| Crystal | Space group | Method | Root-mean-square displacement of yttrium along the c axis at 298 K [Å] | 298 K rms displacement ⟨u_⊥c²⟩^(1/2) of yttrium atoms [Å] | Root-mean-square displacement of bismuth along the c axis at 298 K [Å] | 298 K rms displacement ⟨u_⊥c²⟩^(1/2) of bismuth atoms [Å] | Root-mean-square displacement of copper along the c axis at 298 K [Å] | 298 K rms displacement ⟨u_⊥c²⟩^(1/2) of copper atoms [Å] |
|---|---|---|---|---|---|---|---|---|
| YBi2Cu2O4Se2 | I4/mmm | r2SCAN+rVV10 | 0.085 | 0.067 | 0.077 | 0.072 | 0.123 | 0.110 |